Computed values

hexagonal MoP in P-6m2, vacancy-mediated Ag diffusion, occupying the Mo lattice site, associated with a missing Mo atom
functional: RPBE on r²SCAN geometries
remark: not checked against measurements; a structure wasn't relaxed in its final electronic state; activation energies built on it missed their lab check
migration barrier (within the (001) plane): 3.75 eV
upper bound on the migration barrier (in all three dimensions): 5.14 eV
top of the highest hop in which the guest moves (above the lowest guest-vacancy pair): 0.57 eV

orthorhombic ZrSi2 in Cmcm, Si diffusion via vacancies, self-diffusion, c the shortest and b the longest axis
functional: RPBE on r²SCAN geometries
remark: not checked against measurements; activation energies built on it missed their lab check
migration barrier (along [001]): 1.17 eV
upper bound on the migration barrier (in all three dimensions): 1.49 eV

cubic TiC in Fm-3m, vacancy-mediated Cd diffusion, occupying the C lattice site, associated with a missing C atom
functional: DFT (r2SCAN)
remark: not checked against measurements; activation energies built on it missed their lab check
migration barrier (in all three dimensions): 3.20 eV
top of the highest hop in which the guest moves (above the lowest guest-vacancy pair): 1.96 eV

Ta4N5 in I4/m, Fe migration by the interstitial mechanism
functional: PBEsol on r²SCAN geometries
remark: not checked against measurements; a lower path may be missing
migration barrier (in all three dimensions): 4.69 eV
solution energy at the highest saddle (against bulk Fe): 6.65 eV

orthorhombic RhSi in Pnma, vacancy-mediated Fe diffusion, Rh sublattice, paired with V_Rh, lattice parameters b < a < c
functional: DFT (r2SCAN)
remark: not checked against measurements; an upper bound; activation energies built on it missed their lab check
migration barrier (along [010]): 2.89 eV
upper bound on the migration barrier (within the (001) plane): 3.10 eV
upper bound on the migration barrier (in all three dimensions): 3.44 eV
top of the highest hop in which the guest moves (above the lowest guest-vacancy pair): 2.50 eV

hexagonal Ti2AlN in P63/mmc, migration of the Ir interstitial
functional: PBEsol on r²SCAN geometries
remark: not checked against measurements
migration barrier (within the (001) plane): 0.31 eV
upper bound on the migration barrier (in all three dimensions): 9.06 eV
solution energy at the highest saddle (against bulk Ir): 1.27 eV

MgO in Fm-3m, Li migration by the vacancy mechanism, path: the lowest for long-range travel, on Mg's site, paired with a vacancy of Mg, charge -3
functional: hybrid DFT (HSE06)
remark: the pair may not be bound; not checked against measurements
migration barrier: 1.40 eV

tetragonal MoSi2 in I4/mmm, vacancy-mediated Rh diffusion, starting from an Rh_Si–V_Si pair, whose minimum-energy arrangement puts Rh on the Mo sublattice
functional: DFT (r2SCAN)
remark: not checked against measurements; an upper bound; activation energies built on it missed their lab check
migration barrier (within the (001) plane): 1.42 eV
upper bound on the migration barrier (in all three dimensions): 3.40 eV

hexagonal Pd2Si in P-62m, migration of the Ag interstitial
functional: PBEsol on r²SCAN geometries
remark: not checked against measurements; the whole cell distorts, so it may depend on the cell's size
migration barrier (within the (001) plane): 3.57 eV
upper bound on the migration barrier (in all three dimensions): 3.67 eV
solution energy at the highest saddle (against bulk Ag): 4.63 eV

hexagonal Ti3SiC2 in P63/mmc, vacancy-mediated Cd diffusion, occupying the Si lattice site, associated with a missing Si atom
functional: optB86b-vdW on r²SCAN geometries
remark: not checked against measurements; activation energies built on it missed their lab check
migration barrier (within the (001) plane): 0.77 eV
top of the highest hop in which the guest moves (above the lowest guest-vacancy pair): 0.77 eV

Au in Fm-3m, Li migration by the vacancy mechanism, on Au's site, paired with a vacancy of Au
functional: DFT (r2SCAN)
remark: not checked against measurements
migration barrier (in all three dimensions): 0.53 eV
top of the highest hop in which the guest moves (above the lowest guest-vacancy pair): 0.36 eV
solute-vacancy binding energy (positive if they attract): -0.02 eV

orthorhombic TiSi2 in Fddd, migration of the Sb interstitial, a is the shortest and c the longest lattice vector
functional: RPBE on r²SCAN geometries
remark: not checked against measurements
migration barrier (in all three dimensions): 1.97 eV
solution energy at the highest saddle (against bulk Sb): 5.26 eV

diffusion of the pair of substitutional Ti and a vacancy on Ni sites along the Σ5 (310)[001] symmetric tilt grain boundary in CsCl-type NiAl
functional: DFT (PBEsol)
remark: not checked against measurements; a lower path may exist
migration barrier (along [001]): 1.90 eV

hexagonal WC in P-6m2, vacancy-mediated Ir diffusion, occupying the W lattice site, associated with a missing W atom
functional: RPBE on r²SCAN geometries
remark: not checked against measurements; activation energies built on it missed their lab check
migration barrier (within the (001) plane): 4.03 eV
upper bound on the migration barrier (in all three dimensions): 4.23 eV
top of the highest hop in which the guest moves (above the lowest guest-vacancy pair): 4.03 eV

hexagonal ZrB2 in P6/mmm, migration of the Rh interstitial
functional: optB86b-vdW on r²SCAN geometries
remark: not checked against measurements
migration barrier (within the (001) plane): 2.84 eV
migration barrier (in all three dimensions): 3.15 eV
energy of the true interstitial above the lowest form, where it takes a host atom's site: 2.37 eV
migration barrier as a true interstitial, never resting on a host atom's site: 0.47 eV

cubic Y2O3, migration of the Sn interstitial, path: the lowest for long-range travel, charge +4
functional: DFT (PBEsol)
remark: not checked against measurements
migration barrier: 1.71 eV
migration volume (positive if pressure raises the barrier): 7.5 Å³
slope of the migration barrier with tensile biaxial strain in the (001) plane (minimum over orientations): -293 meV/%
slope of the migration barrier with tensile biaxial strain in the (001) plane (maximum over orientations): 73 meV/%
slope of the migration barrier with tensile strain under uniaxial stress along [110] (minimum over orientations): -213 meV/%
slope of the migration barrier with tensile strain under uniaxial stress along [110] (maximum over orientations): 120 meV/%

diffusion of the interstitial N along the coherent interface of C54 TiSi2(001) with O-terminated α-quartz SiO2(0001), matched at 1:1 surface cells, rotated by 0.1°, SiO2 strained by -2.9% and -3.4%, with a the shortest axis and c the longest
functional: DFT (r2SCAN)
remark: this method missed its lab check; an idealized interface
migration barrier (along [110]): 2.22 eV
migration barrier (in the plane, perpendicular to [110]): 2.15 eV
migration barrier in the easiest direction minus the bulk's: 1.22 eV
migration barrier in the easiest direction minus the bulk's, plus the segregation energy: -1.20 eV

NbSi2 in P6222, Li migration by the interstitial mechanism
functional: PBEsol on r²SCAN geometries
remark: not checked against measurements
migration barrier (along [100]): 1.21 eV
migration barrier (in all three dimensions): 1.47 eV
solution energy at the highest saddle (against bulk Li): 3.60 eV

cubic Ir in Fm-3m, vacancy-mediated Y diffusion, occupying the Ir lattice site, associated with a missing Ir atom
functional: RPBE on r²SCAN geometries
remark: not checked against measurements
migration barrier (in all three dimensions): 2.30 eV
top of the highest hop in which the guest moves (above the lowest guest-vacancy pair): 0.81 eV
solute-vacancy binding energy (positive if they attract): 0.41 eV

cubic PtAl2 in Fm-3m, vacancy-mediated Rh diffusion, occupying the Al lattice site, associated with a missing Al atom
functional: DFT (r2SCAN)
remark: not checked against measurements; activation energies built on it missed their lab check
migration barrier (in all three dimensions): 2.24 eV
top of the highest hop in which the guest moves (above the lowest guest-vacancy pair): 2.24 eV

diffusion of the N vacancy along the Σ11 (113)[1-10] symmetric tilt grain boundary in rock-salt TiN
functional: RPBE
remark: not checked against measurements
migration barrier (along [1-10]): 0.78 eV
migration barrier (along [33-2]): 2.37 eV
migration barrier in the easiest direction minus the bulk's: -2.55 eV
migration barrier in the easiest direction minus the bulk's, plus the segregation energy: -2.30 eV

diffusion of the interstitial O along the coincidence interface of NiAl(110) with Ta-terminated WC-type TaN(0001), near-coincidence 13:20 cell, rotated through 16.1°, TaN layer under 1.5% and -0.6% in-plane strain
functional: DFT (r2SCAN)
remark: this method missed its lab check; an idealized interface
migration barrier (along [001]): 1.98 eV
migration barrier (along [1-10]): 1.98 eV
migration barrier in the easiest direction minus the bulk's: 1.92 eV
migration barrier in the easiest direction minus the bulk's, plus the segregation energy: -0.62 eV

hexagonal V2AlC in P63/mmc, vacancy-mediated Pd diffusion, occupying the Al lattice site, associated with a missing Al atom
functional: PBEsol on r²SCAN geometries
remark: not checked against measurements; activation energies built on it missed their lab check
migration barrier (within the (001) plane): 0.92 eV
top of the highest hop in which the guest moves (above the lowest guest-vacancy pair): 0.92 eV

sinoite (Si2N2O), migration of the Cu interstitial, path: the lowest for long-range travel along one line, charge 0
functional: DFT (r2SCAN)
remark: not checked against measurements
migration barrier: 0.28 eV
migration volume (positive if pressure raises the barrier): 1.1 Å³

cubic TaC in Fm-3m, vacancy-mediated La diffusion, occupying the Ta lattice site, associated with a missing Ta atom
functional: DFT (r2SCAN)
remark: not checked against measurements; activation energies built on it missed their lab check
migration barrier (in all three dimensions): 4.82 eV
top of the highest hop in which the guest moves (above the lowest guest-vacancy pair): 2.87 eV

diffusion of the substitutional Mo–Al-vacancy pair along the Σ3 (112)[1-10] STGB of CsCl-type IrAl
functional: RPBE
remark: not checked against measurements; a path might leave an antisite behind; not relaxed in its magnetic state
migration barrier (along [11-1]): 3.53 eV
migration barrier in the easiest direction minus the bulk's: -0.67 eV
migration barrier in the easiest direction minus the bulk's, plus the segregation energy: -1.28 eV

Nb2N in P-31m, Ca migration by the vacancy mechanism, on Nb's site, paired with a vacancy of Nb
functional: RPBE on r²SCAN geometries
remark: not checked against measurements; activation energies built on it missed their lab check
migration barrier (within the (001) plane): 3.39 eV
upper bound on the migration barrier (in all three dimensions): 3.66 eV
top of the highest hop in which the guest moves (above the lowest guest-vacancy pair): 1.71 eV

cubic Ni3Si in Pm-3m, migration of the Au interstitial
functional: DFT (r2SCAN)
remark: not checked against measurements
migration barrier (in all three dimensions): 1.65 eV
solution energy at the highest saddle (against bulk Au): 6.55 eV

hexagonal Ti2AlC in P63/mmc, vacancy-mediated Au diffusion, occupying the Al lattice site, associated with a missing Al atom
functional: optB86b-vdW on r²SCAN geometries
remark: not checked against measurements; activation energies built on it missed their lab check
migration barrier (within the (001) plane): 0.88 eV
top of the highest hop in which the guest moves (above the lowest guest-vacancy pair): 0.28 eV

hexagonal VN in P-6m2, vacancy-mediated Fe diffusion, occupying the V lattice site, associated with a missing V atom
functional: DFT (r2SCAN)
remark: not checked against measurements; activation energies built on it missed their lab check
migration barrier (within the (001) plane): 2.24 eV
upper bound on the migration barrier (in all three dimensions): 2.70 eV
top of the highest hop in which the guest moves (above the lowest guest-vacancy pair): 1.77 eV

tetragonal TiTaN2 in I41/amd, migration of the Na interstitial, alloy with an ordered atomic arrangement
functional: DFT (r2SCAN)
remark: not checked against measurements
migration barrier (along [100]): 0.99 eV
migration barrier (in all three dimensions): 1.11 eV
solution energy at the highest saddle (against bulk Na): 9.17 eV
energy of the true interstitial above the lowest form, where it takes a host atom's site: 0.30 eV
migration barrier as a true interstitial, never resting on a host atom's site: 0.78 eV

Ru2Al3 in I4/mmm, Y migration by the vacancy mechanism, on Ru's site, paired with a vacancy of Ru
functional: RPBE on r²SCAN geometries
remark: not checked against measurements; an upper bound; activation energies built on it missed their lab check
migration barrier (within the (001) plane): 3.23 eV
upper bound on the migration barrier (in all three dimensions): 6.55 eV
top of the highest hop in which the guest moves (above the lowest guest-vacancy pair): 3.20 eV